Calculated properties

rev-vdW-DF2 run on amorphous HfO2 with a surface OH density of 6.7 nm⁻², band of the O-H stretch of OH bonded to two Hf (the highest in wavenumber of 3 such; one mode per cell), 1.2 nm² supercell (remark: such values missed their lab check in r2SCAN+rVV10; one small patch, and a learned potential made the glass) finished: harmonic wavenumber = 3725 cm⁻¹
GGA-PBEsol run on hydroxylated monoclinic ZrO2(-111), with 2.3 terminal OH, 2.3 bridging OH and 2.3 H2O per nm², band of the O-H stretch of hydrogen-bonded OH bonded to two Zr (3 modes per cell), 1.3 nm² cell (remark: such values missed their lab check in r2SCAN+rVV10) finished: intensity-weighted centroid of the harmonic frequencies = 3286 cm⁻¹
RPBE at r2SCAN's lattice run on cubic indium oxide, point defect C_{O}, charge +2, C1 symmetry, local vibrational mode: the 2nd highest of 3, mainly a stretch of O-C (remark: its lab check passed, but had no case like this) finished: harmonic wavenumber = 1249 cm⁻¹
r²SCAN run on diamond cubic silicon [Fd-3m], (Ge_{Si} + H_{i}) complex, charge -1, C3v symmetry, local vibrational mode: the highest of 2, mainly a stretch of Si-H (remark: rough, as the stretch pulls hard on its neighbours) finished: harmonic wavenumber = 1299 cm⁻¹, vibrational wavenumber in the harmonic approximation using a cell with 64 sites and a single k point = 1336 cm⁻¹, wavenumber ν̃ in the harmonic approximation for ²H on the defect's H site = 929 cm⁻¹
HSE06-D3(BJ) run on AlN(10-10) with NH2 and H coadsorbed one per site on all first-layer Al and N atoms respectively, band of the scissor of NH2 bonded to Al (4 modes per cell) at the reacting site after the step N-H* + HfCl4 → N-HfCl3* + HCl, 0.9 nm² supercell (remark: the product may have lower forms) finished: intensity-weighted centroid of the harmonic frequencies = 1591 cm⁻¹
GGA-PBEsol run on amorphous SiO2 with 4.1 OH per nm², band of the Si-O stretch of O bonded to Hf and Si (mixed with the motion of the slab's own bonds; one mode per cell) at the reacting site before the step O-H* + O-HfCl3* → (O)2HfCl2* + HCl (earlier: HfCl4 binds at O-H and loses Cl as HCl), 1.5 nm² cell (remark: such values missed their lab check in r2SCAN+rVV10; one small patch, and a learned potential made the glass) finished: harmonic wavenumber = 1056 cm⁻¹
rev-vdW-DF2 run on Ge(100)-(2×1) surface made up of H–Ge–Ge–OH dimers with all OH groups on one side of the row, band of the skeletal bend at Mo bonded to Cl and three O (mixed with the skeletal bend at Ge bonded to three Ge and O; the lower in wavenumber of 2 such; one mode per cell) at the reacting site after the step O-H* + MoO2Cl2 → O-MoO2Cl* + HCl, 1.3 nm² supercell (remark: the product may have lower forms) finished: harmonic wavenumber = 297 cm⁻¹
RPBE at r2SCAN's lattice run on HfZrO4 [Pc], Al on Hf's site next to interstitial H, polar orthorhombic phase, Hf and Zr in alternate (001) planes, charge 0, C1 symmetry, local vibrational mode: the 2nd highest of 2, a bend or wag of H across its bond to O finished: harmonic wavenumber = 1098 cm⁻¹
r2SCAN+rVV10 run on α-Al2O3(0001) (hydroxylated, bridging OH: 15.3 nm⁻²), band of the Al-O stretch of OH bonded to two Al (3 modes per cell) at the reacting site after the step O-H* + Hf(MeCp)2Me(OMe) → O-Hf(MeCp)2(OMe)* + CH4, 1.4 nm² supercell (remark: such values missed their lab check in r2SCAN+rVV10; the product may have lower forms) finished: intensity-weighted centroid of the harmonic frequencies = 720 cm⁻¹
HSE06 at r2SCAN's lattice run on wurtzite GaN [P63mc], interstitial H next to interstitial N, charge +1, C1 symmetry, local vibrational mode: the 3rd highest of 7, mainly a stretch of N-N finished: harmonic wavenumber = 1336 cm⁻¹
ωB97X-D3(BJ) run on gaseous HfHCl2, name: dichlorohydridohafnium finished: harmonic normal-mode frequency no. 1 of 6 counted from the lowest = 80 cm⁻¹, harmonic normal-mode frequency no. 2 of 6 counted from the lowest = 118 cm⁻¹, harmonic normal-mode frequency no. 3 of 6 counted from the lowest = 369 cm⁻¹, harmonic normal-mode frequency no. 4 of 6 counted from the lowest = 378 cm⁻¹, harmonic normal-mode frequency no. 5 of 6 counted from the lowest = 518 cm⁻¹, harmonic normal-mode frequency no. 6 of 6 counted from the lowest = 1485 cm⁻¹
HSE06 at r2SCAN's lattice run on β-Ga2O3 [C2/m], Hf on Ga's site next to interstitial H, charge 0, at a 6-fold site of Ga, Cs symmetry, local vibrational mode: the highest of 3 finished: vibrational wavenumber in the harmonic approximation using a cell with 80 sites and a single k point = 1525 cm⁻¹